Calculated properties

formula	case	theory	remark	G(top) − G(bottom) at 25 °C for the two points that set the ωB97M-V barrier [kJ/mol]
hydrolytic cleavage of the indium–oxygen bond of the In2O3 model compound In(OH)2(H2O)-OIn(OH)2(H2O) by H2O in an aqueous medium	3 further explicit waters, in pure water, hydrolysis	B3LYP-D4/C-PCM	this method missed its lab check; the metal has fewer neighbors than in many solids, so may react far more easily than its film; the metal may hold too few waters; ωB97M-V's barriers on metals are below measured ones; forms with a further bridge, which can be much lower, were left out	35.6
aqueous cleavage of the Si-N bond of Si(OH)3-NHSiH3 (a cluster model of silicon nitride) by water (helped by NH4⁺)	3 further explicit waters, etchant at 1 mol/L, associative path	B3LYP-D4/C-PCM	this method missed its lab check; ωB97M-V's Si-N barriers are far below those from measured etch rates	74.3
breaking of the Y-O bond in a cluster model of Y2O3, Y(OH)2(H2O)-OY(OH)2(H2O), on reaction with OH⁻ in the aqueous phase	3 further explicit waters, etchant at 1 mol/L, hydrolysis	B3LYP-D4/C-PCM	this method missed its lab check; the metal has fewer neighbors than in many solids, so may react far more easily than its film; the metal may hold too few waters; ωB97M-V's barriers on metals are below measured ones; forms with a further bridge, which can be much lower, were left out	28.0
aqueous cleavage of the Sn-O bond of Sn(CH3)(OH)2-OSn(OH)2CH3 (a cluster model of a tin-oxo resist) by HF2⁻ with NH4⁺	3 further explicit waters, etchant at 1 mol/L, its parts already together, a path on which the metal first binds the new group	B3LYP-D4/C-PCM	this method missed its lab check; the metal has fewer neighbors than in many solids, so may react far more easily than its film; the metal may hold too few waters; ωB97M-V's barriers on metals are below measured ones; forms with a further bridge, which can be much lower, were left out	40.2
wet-etch step in which aqueous OH⁻ breaks the Si-O bond of Si(OH)2-O in a Si(OH)2O(SiH2O)2 ring model of strained SiO2	3 further explicit waters, etchant at 1 mol/L, associative path	B3LYP-D4/C-PCM	this method missed its lab check	69.4
Si-Br cleavage in SiH2(SiH3)-Br by F⁻ (halogen-etched Si cluster model, aqueous)	3 further explicit waters, etchant at 1 mol/L, associative path	B3LYP-D4/C-PCM	this method missed its lab check; rough, as its top isn't a saddle	36.2
splitting of the Ge-Ge bond by NH3 under aqueous conditions in the Ge(GeH3)(OH)2-GeH3 cluster representing germanium	3 further explicit waters, etchant at 1 mol/L, direct path with no adduct	B3LYP-D4/C-PCM	this method missed its lab check; ωB97M-V's barriers for Ge and SiGe are far above those from measured etch rates	126.4
aqueous oxidation of the Ge-Ge bond of GeH3-GeH3 (a cluster model of germanium) by peracetic acid	3 further explicit waters, etchant at 1 mol/L, one-step oxidation	B3LYP-D4/C-PCM	this method missed its lab check; B3LYP-D4 and ωB97M-V disagree, so the saddle may be misplaced; ωB97M-V's barriers for Ge and SiGe are far above those from measured etch rates	121.7